orthorhombic ordered Cs1.5Rb0.5PdH2 in Amm2, No. 38 was studied in HSE12, where its calculated band-gap energy equals 2.08 eV.
Ta2MoS4Te2 in P3m1 was studied in rev-vdW-DF2, where its E_form equals -0.86 eV atom⁻¹.
Within r2SCAN+rVV10, GeC in P3m1 (-3% biaxial strain in the (0001) plane, other dimensions held) is found to have a mean nearest-neighbour (NN) spacing of 1.852 Å, a shortest C–neighbor distance in the first coordination shell of 1.677 Å and a longest C bond length in the first coordination shell of 1.980 Å.
Within BEEF-vdW, monoclinic Ni5Sn in C2/m, No. 12 (AFM stacking of FM (010) layers) is found to have a total magnetic moment per atom of 0.00 Bohr magnetons per atom.
tetragonal HfMn2P2 in I4/mmm, No. 139 was studied in rSCAN, where its mean atomic volume equals 12.8 Å3/atom.
AuCu2Mg in I-4m2 was studied in DFT (PBEsol), where its E_form equals -0.21 eV atom⁻¹.
Within DFT (PBEsol), HfTiSi in P4/nmm is found to have an E_form of -0.46 eV atom⁻¹.
rhombohedral PbBi2S4 in R-3m, No. 166 (-1% biaxial strain parallel to (0001)) was studied in r2SCAN+rVV10, where its unit-cell parameter a equals 4.023 Å, its unit-cell parameter c equals 38.84 Å, its mass per unit volume equals 6.896 g/cm^3, its mean nearest-neighbour (NN) spacing equals 2.816 Å, its shortest S–neighbor distance in the first coordination shell equals 2.723 Å and its longest S bond length in the first coordination shell equals 2.979 Å. Measurements on unstrained PbBi2S4 (galenabismuthite, Pnma) find a density of 7.04 g/cm³ (298 K, specific gravity).